[HSE06] tetragonal CdSnBi2 (I-42d, #122), (110) surface, film 4.7 angstroms in thickness: VBM depth below vacuum = 4.88 eV
[r2SCAN+D3(BJ)] orthorhombic BiSbTe3 (Pmn21, #31), ultrathin sheet, thickness of 2 layers: VBM depth below vacuum = 4.97 eV
[LDA] ScSbSeTe2, ultrathin sheet: VBM depth below vacuum = 5.42 eV
[r2SCAN+rVV10] orthorhombic TiIrGe (Pnma, #62), (010) surface, film 7.9 angstroms in thickness: VBM depth below vacuum = 4.61 eV
[N12] tetragonal Rb4HfTe4 (I-42m, #121), (110) surface, film 20.9 angstroms in thickness: VBM depth below vacuum = 3.82 eV
[HSE06] rhombohedral MnHgTe2 (R-3m, #166), (11-20) surface, film 3.8 angstroms in thickness: VBM depth below vacuum = 5.60 eV
[HSE06] CaAuBiSe3 (P21/m), (001) surface, 9.5 Å film: VBM depth below vacuum = 5.61 eV
[vdW-DF3-opt2] tetragonal SrPbSe2 (P4/mmm, #123), (110) surface, film 12.3 angstroms in thickness: VBM depth below vacuum = 4.51 eV